First-principles data

- rhombohedral PdRhF6 in R-3: r²SCAN elastic constant (C15) -2.2 GPa
- La3Ag2Sn4 in C2/m: r²SCAN volume 27.6 Å³/atom
- monoclinic YSb3O9 in P21/m: HSE calculated least direct gap 3.40 eV, calculated band gap with spin-orbit coupling 3.38 eV, calculated least direct gap with spin-orbit coupling 3.41 eV
- tetragonal YCo9Ge4 in I4/mcm: r²SCAN field gradient Vzz (Y) 2.54 ×10²¹ V/m², field gradient's asymmetry (Y) 0.00, field gradient Vzz (Ge) -6.23 ×10²¹ V/m², field gradient's asymmetry (Ge) 0.28, quadrupole coupling size (Ge) 29.5 MHz, highest NQR line (Ge) 4.89 MHz
- tetragonal NiAgIn4 in P4/mmm: r²SCAN unscreened plasma energy of free electrons 6.96 eV, least unscreened plasma energy over polarisations 6.34 eV, lowest plasmon 11.35 eV, plasmonic quality −ε1/ε2 at 633 nm 0.03, sunlight absorbed by an opaque piece 26 %, daylight through a 10 nm film 13 %
- monoclinic La4PtTe2S in P2/m: r2SCAN+rVV10 bulk modulus 65 GPa
- tetragonal Rb2GeBr5Cl in I4mm: r2SCAN+rVV10 distance to the next valence band 0.04 eV
- triclinic Ni7Pt4 in P-1: r²SCAN elastic constant (C45) 21.1 GPa, elastic constant (C46) 4.4 GPa, elastic constant (C56) 14.2 GPa
- C2H8BiGeNS4 in P21: r2SCAN+rVV10 energy above hull 24 meV/atom, cohesive energy 3.72 eV/atom, density 3.25 g/cm³, formation energy with spin-orbit coupling -0.295 eV/atom
- Ag2ZnGa6 in C2/m: r²SCAN interband ε2 (3 eV) 13, interband ε2 (5 eV) 2.4
- tetragonal Li2AgVSe4 in I-4: r²SCAN hole mass (in the ab plane) 1.1 m_e, hole mass (along c) 35 m_e
- triclinic Na2SbO(OH)5 in P-1: r²SCAN mean electron effective mass 0.47 m_e